Crystal; Symmetry; Case; Method; Result
CoCu3; R-3m; -4.5% biaxial strain in the (11-20) plane; GGA-PBEsol; "density of states within about 0.2 eV of the Fermi level 0.672 states/eV per atom; mean Fermi velocity 4.120 10⁵ m/s; spin polarisation near the Fermi level -49.93 %; largest spin moment on one atom 1.426 μB; energy relative to the unstrained cell 45.75 meV/atom; mean in-plane stress, positive in tension -15.13 GPa"
Pd; Fm-3m; -; GGA-PBE; "density of states within about 0.2 eV of the Fermi level 2.249 states/eV per atom; mean Fermi velocity 2.694 10⁵ m/s"